Computed values

When the reaction H2 → H* + H* (with one H going to the surface's N) on clean TiN(100) surface (1.16 nm² of surface per supercell) is calculated with RPBE//r²SCAN+rVV10 (remark: not checked against measurements), the ΔE_rxn (separated reactants → adsorbed products) is 0.95 eV.
We ran RPBE//rev-vdW-DF2 on the reaction SiF* + H* → HF* + Si* on Mo(111) (remark: not checked against measurements) and found that its reaction energy with each species adsorbed separately is 1.03 eV.